Simulation summary

- SnZr₅N₈ (F-43m, No. 216): PBE density 5.927 g/cm³, mean distance to the nearest neighbour 2.142 Å, lattice constant a 9.165 Å, mean distance from the Zr site to its first shell of neighbours 2.204 Å
- Pb₂ZrTiO₆ (lead zirconate titanate 50/50) (P4mm, No. 99): PBEsol density 7.968 g/cm³, mean distance to the nearest neighbour 2.038 Å, lattice constant a 5.634 Å, lattice constant c 4.264 Å, mean distance from the Zr site to its 6 nearest neighbours 2.101 Å
- ordered Sn₀.₅Si₀.₅O₂ (P-42₁m, No. 113): PBEsol density 5.900 g/cm³, mean distance to the nearest neighbour 1.833 Å, lattice constant a 4.473 Å, lattice constant c 5.931 Å, mean distance from the Si site to its 6 nearest neighbours 1.823 Å
- ordered Hg₀.₅Zn₀.₅F₂ (Cmmm, No. 65): LDA density 7.014 g/cm³, mean distance to the nearest neighbour 2.035 Å, lattice constant a 6.993 Å, lattice constant b 7.077 Å, lattice constant c 3.272 Å, mean distance from the Hg site to its 6 nearest neighbours 2.271 Å
- face-centered cubic palladium: PBE density 11.52 g/cm³, mean distance to the nearest neighbour 2.789 Å, lattice constant a 3.945 Å, mean distance from the Pd site to its 12 nearest neighbours 2.789 Å; vs experiment: density = 12.02 g/cm³ (at STP), a = 3.89 Å (cubic)
- TaNb2W3 (P1): r2SCAN density 15.09 g/cm³, mean distance to the nearest neighbour 2.752 Å, lattice constant a 5.595 Å, lattice constant b 5.596 Å, lattice constant c 7.043 Å
- AlNbSe₂Te₂ (P-6m2, No. 187): r2SCAN+D3(BJ) density 6.149 g/cm³, mean distance to the nearest neighbour 2.684 Å, lattice constant a 3.642 Å, lattice constant c 12.53 Å, mean distance from the Al site to its 6 nearest neighbours 2.578 Å
- Zr₆AgGa₂ (P-62m, No. 189): PBE density 6.965 g/cm³, mean distance to the nearest neighbour 2.885 Å, lattice constant a 7.976 Å, lattice constant c 3.439 Å, mean distance from the Ag site to its 6 nearest neighbours 2.804 Å
- Ni₂PBr (P3m1, No. 156): PBEsol density 5.540 g/cm³, mean distance to the nearest neighbour 2.189 Å, lattice constant a 3.420 Å, lattice constant c 6.755 Å, mean distance from the Br site to its 4 nearest neighbours 2.380 Å
- TiCo2Be (Fm-3m), +0.75% biaxial strain in the (110) plane: PBEsol density 6.854 g/cm³, mean distance to the nearest neighbour 2.384 Å, shortest distance from Co to its first shell of neighbours 2.383 Å, longest distance from Co to its first shell of neighbours 2.408 Å, strain normal to the (110) plane -0.553 %
- Ba₂SnTiO₆ (Fm-3m, No. 225), -1% uniaxial strain along [001]: PBEsol density 6.706 g/cm³, mean distance to the nearest neighbour 2.158 Å, shortest distance from Sn to its first shell of neighbours 2.062 Å, longest distance from Sn to its first shell of neighbours 2.087 Å, mean transverse strain 0.260 %
- In₂Sb₂SeTe₅ (R3m, No. 160): PBE+D3(BJ) density 6.596 g/cm³, mean distance to the nearest neighbour 2.954 Å, lattice constant a 4.244 Å, lattice constant c 57.62 Å, mean distance from the In site to its 6 nearest neighbours 2.957 Å
- HfTaO₄ (P-4m2, No. 115): PBE density 10.69 g/cm³, mean distance to the nearest neighbour 2.062 Å, lattice constant a 3.585 Å, lattice constant c 5.117 Å, mean distance from the Ta site to its 4 nearest neighbours 2.051 Å
- Ta₂Mo₂SeTe₇ (P3m1, No. 156): rev-vdW-DF2 density 8.274 g/cm³, mean distance to the nearest neighbour 2.735 Å, lattice constant a 3.575 Å, lattice constant c 27.67 Å, mean distance from the Ta site to its 6 nearest neighbours 2.748 Å
- Sr₂NiTeO₆ (P4/mbm, No. 127): PBE density 5.822 g/cm³, mean distance to the nearest neighbour 2.080 Å, lattice constant a 5.445 Å, lattice constant c 8.801 Å; vs experiment: Sr2NiTeO6 (monoclinic distorted perovskite, C2/m): density = 6.15 g/cm³ (X-ray density, X-ray diffraction)
- BaMgF₂I₂ (Cm, No. 8): r2SCAN density 4.521 g/cm³, mean distance to the nearest neighbour 2.414 Å, lattice constant a 22.31 Å, lattice constant b 4.112 Å, lattice constant c 7.651 Å, β of the conventional cell 108.3 °
- Zr₄Mo₂ON (P-3m1, No. 164): PBE density 7.586 g/cm³, mean distance to the nearest neighbour 2.450 Å, lattice constant a 3.218 Å, lattice constant c 14.33 Å, mean distance from the O site to its 6 nearest neighbours 2.356 Å
- Ru₃Co₂Ni (P-3m1, No. 164): PBEsol density 11.07 g/cm³, mean distance to the nearest neighbour 2.409 Å, lattice constant a 4.067 Å, lattice constant c 5.023 Å, mean distance from the Ru site to its 8 nearest neighbours 2.524 Å
- W₄NbC₅ (I4/mmm, No. 139): PBE density 13.84 g/cm³, mean distance to the nearest neighbour 2.172 Å, lattice constant a 3.111 Å, lattice constant c 22.04 Å, mean distance from the W site to its 6 nearest neighbours 2.200 Å
- ordered Ba₀.₅Ca₀.₅F₂ (R-3m, No. 166): PBEsol density 4.282 g/cm³, mean distance to the nearest neighbour 2.407 Å, lattice constant a 4.130 Å, lattice constant c 19.96 Å, mean distance from the Ba site to its 8 nearest neighbours 2.613 Å
- NiSe (nickel monoselenide) (R-3m, No. 166): PBE density 7.343 g/cm³, mean distance to the nearest neighbour 2.497 Å, lattice constant a 3.528 Å, lattice constant c 8.665 Å, mean distance from the Se site to its 6 nearest neighbours 2.497 Å; vs experiment: NiSe (phase not stated): density = 7.2 g/cm³ (300 K)
- Zr₂SnSiO₈ (Pmmm, No. 47): PBEsol density 5.511 g/cm³, mean distance to the nearest neighbour 1.964 Å, lattice constant a 3.102 Å, lattice constant b 6.585 Å, lattice constant c 6.744 Å, mean distance from the Zr site to its 6 nearest neighbours 2.087 Å
- HgZnSeTe (R3m, No. 160): PBE density 6.547 g/cm³, mean distance to the nearest neighbour 2.586 Å, lattice constant a 4.400 Å, lattice constant c 21.44 Å, mean distance from the Hg site to its 4 nearest neighbours 2.749 Å
- TiMo₃S₈ (P-6m2, No. 187): PBE+D3(BJ) density 4.693 g/cm³, mean distance to the nearest neighbour 2.402 Å, lattice constant a 3.181 Å, lattice constant c 23.91 Å, mean distance from the Ti site to its 6 nearest neighbours 2.394 Å
- BaCaV₂O₆ (P4/mmm, No. 123): PBE density 5.307 g/cm³, mean distance to the nearest neighbour 2.079 Å, lattice constant a 3.891 Å, lattice constant c 7.755 Å, mean distance from the Ba site to its 12 nearest neighbours 2.805 Å
- HfZr₂VN₄ (C2/m, No. 12): r2SCAN density 8.559 g/cm³, mean distance to the nearest neighbour 2.212 Å, lattice constant a 10.46 Å, lattice constant b 3.206 Å, lattice constant c 5.498 Å, β of the conventional cell 100.2 °
- ordered Ti₀.₄Zr₀.₆N (R-3m, No. 166): PBE density 6.560 g/cm³, mean distance to the nearest neighbour 2.223 Å, lattice constant a 3.160 Å, lattice constant c 38.59 Å, mean distance from the Ti site to its 6 nearest neighbours 2.176 Å
- TePF (P-6m2, No. 187): rev-vdW-DF2 density 5.191 g/cm³, mean distance to the nearest neighbour 2.658 Å, lattice constant a 3.236 Å, lattice constant c 12.53 Å, mean distance from the Te site to its first shell of neighbours 2.851 Å
- La2MoFeGe2 (P-4m2): PBE density 7.242 g/cm³, mean distance to the nearest neighbour 2.755 Å, lattice constant a 4.083 Å, lattice constant c 7.907 Å, mean distance from the Ge site to its 4 nearest neighbours 2.589 Å
- normal spinel Mg2SnO4 (Fd-3m): PBE density 4.712 g/cm³, mean distance to the nearest neighbour 2.024 Å, lattice constant a 8.672 Å, mean distance from the Sn site to its 4 nearest neighbours 1.993 Å; vs experiment: density = 4.864 g/cm³ (spinel, X-ray density), a = 8.6 Å (H1_1 (spinel type), diffraction)
- ZnSiN₂ (zinc silicon nitride) (R3m, No. 160): PBEsol density 4.837 g/cm³, mean distance to the nearest neighbour 1.777 Å, lattice constant a 3.055 Å, lattice constant c 15.48 Å, mean distance from the Si site to its 4 nearest neighbours 1.819 Å
- InBN₂ (Aem2, No. 39): r2SCAN+rVV10 density 5.687 g/cm³, mean distance to the nearest neighbour 1.609 Å, lattice constant a 6.378 Å, lattice constant b 5.755 Å, lattice constant c 4.888 Å, mean distance from the In site to its 3 nearest neighbours 2.086 Å